DFT results

An O atom (neighbours In at 2.12 Å (which has 6 O), In at 2.16 Å (5 O), In at 2.20 Å (7 O), In at 2.27 Å (6 O)) in amorphous In-Ga oxide (In:Ga = 2:1) (defect-free, quenched sample 2, 1 eV broadening, energy scale calibrated to ZnO's measured peak) was studied in r2SCAN with half a core hole (remark: not checked against measurements; a learned potential made the glass), where its O K-edge XANES peak height (absolute cross section, peak 1 of 3) equals 1.12 Mb, its absolute height of the 2nd of 3 peaks in the oxygen K-edge absorption spectrum equals 0.91 Mb and its O K-edge XAS peak height (absolute cross section, 3rd of 3 peaks) equals 0.48 Mb.
Within r2SCAN with half a core hole, an O atom (neighbours Zn at 2.00 Å (which has 4 O), In at 2.14 Å (5 O), In at 2.15 Å (5 O), In at 2.36 Å (6 O)) in non-crystalline In–Ga–Zn oxide with [In]:[Ga]:[Zn] = 4:1:1 (quenched structure 6, no defects, broadening of 1 eV, energy axis shifted so the ZnO peak matches experiment) (remark: not checked against measurements; a learned potential made the glass) is found to have an O K-edge XANES peak height (absolute cross section, peak 1 of 2) of 1.27 Mb and an absolute height of the 2nd of 2 peaks in the oxygen K-edge absorption spectrum of 0.95 Mb.
Within r2SCAN with a full core hole, an O atom (neighbours Ga at 1.79 Å (which has 4 O), In at 2.06 Å (6 O)) in amorphous In-Ga-Zn oxide (In:Ga:Zn = 2:3:1) (defect-free, quenched sample 2, 1 eV broadening, energy scale calibrated to ZnO's measured peak) (remark: not checked against measurements; a learned potential made the glass) is found to have an O K-edge XANES peak height (absolute cross section, peak 1 of 3) of 1.00 Mb, an absolute height of the 2nd of 3 peaks in the oxygen K-edge absorption spectrum of 0.76 Mb and an O K-edge XAS peak height (absolute cross section, 3rd of 3 peaks) of 0.30 Mb.
An O atom (neighbours Ga at 1.85 Å (which has 5 O), Ga at 1.97 Å (5 O), Zn at 2.00 Å (5 O)) in amorphous Ga-Zn oxide (Ga:Zn = 1:1) (defect-free, quenched sample 5, 1 eV broadening, energy scale calibrated to ZnO's measured peak) was studied in r2SCAN with a full core hole (remark: not checked against measurements; a learned potential made the glass), where its O K-edge XANES peak height (absolute cross section, peak 1 of 2) equals 0.95 Mb and its absolute height of the 2nd of 2 peaks in the oxygen K-edge absorption spectrum equals 0.77 Mb.